Calculated properties

- BaSn2Te3 (P-3m1), P-3m1 order with 17% unlike pairs: vdW-DF3-opt1 (remark: doubtful: it includes the strain energy of another functional's geometry) total energy with respect to the P-3m1 configuration with 33% unlike-atom pairs -12.70 meV/atom
- Pb3S2Te (P-3m1), P3m1 ordered phase, 33% dissimilar pairs: LDA (remark: doubtful: it includes the strain energy of another functional's geometry) total energy with respect to the P-3m1 configuration with 33% unlike-atom pairs -0.011 meV/atom
- Al3As2Sb (P-3m1), P3m1 ordered phase, 33% dissimilar pairs: LDA (remark: doubtful: it includes the strain energy of another functional's geometry) total energy with respect to the P-3m1 configuration with 33% unlike-atom pairs 3.129 meV/atom
- Sn3SeTe2 (P-3m1), P3m1 order with 17% unlike pairs: PBEsol total energy with respect to the P-3m1 configuration with 33% unlike-atom pairs 1.036 meV/atom
- Ba2PbS3 (P-3m1), P3m1 ordered phase, 17% dissimilar pairs: r2SCAN total energy with respect to the P-3m1 configuration with 33% unlike-atom pairs 0.499 meV/atom
- SrY2S3 (P-3m1), P3m1 order with 17% unlike pairs: HSE06 (remark: doubtful: it includes the strain energy of another functional's geometry) total energy with respect to the P-3m1 configuration with 33% unlike-atom pairs 3.840 meV/atom
- Y3As2Bi (P-3m1), P3m1 order with 17% unlike pairs: MS-PBEl (remark: doubtful: it includes the strain energy of another functional's geometry) total energy with respect to the P-3m1 configuration with 33% unlike-atom pairs -1.645 meV/atom
- O3Sr2Y (P-3m1), P3m1 ordered phase, 17% dissimilar pairs: SCAN+rVV10 (remark: doubtful: it includes the strain energy of another functional's geometry) total energy with respect to the P-3m1 configuration with 33% unlike-atom pairs 11.69 meV/atom
- Ba3OS2 (P-3m1), P3m1 order with 33% unlike pairs: RPA@r2SCAN total energy with respect to the P-3m1 configuration with 33% unlike-atom pairs -2.026 meV/atom
- CNTi2 (P3m1): TPSS (remark: doubtful: it includes the strain energy of another functional's geometry) total energy with respect to the P-3m1 configuration with 33% unlike-atom pairs 6.682 meV/atom
- MgSr2Te3 (P-3m1), P-3m1 ordered phase, 17% dissimilar pairs: LDA (remark: doubtful: it includes the strain energy of another functional's geometry) total energy with respect to the P-3m1 configuration with 33% unlike-atom pairs 3.955 meV/atom
- Fr2I3K (P-3m1), P-3m1 ordered phase, 17% dissimilar pairs: HSE06 total energy with respect to the P-3m1 configuration with 33% unlike-atom pairs 0.427 meV/atom
- AsIn3Sb2 (P-3m1), P3m1 ordered phase, 17% dissimilar pairs: MS-PBEl (remark: doubtful: it includes the strain energy of another functional's geometry) total energy with respect to the P-3m1 configuration with 33% unlike-atom pairs 0.174 meV/atom